Computed values

Q: What does r2SCAN give for C solute at the bcc W Σ5 (001) twist grain boundary (1.00 nm² per solute atom) (remark: this method missed its lab check)?
A: The segregation energy from an interstitial site in bulk W (negative if bound) (most stable site) is -3.87 eV.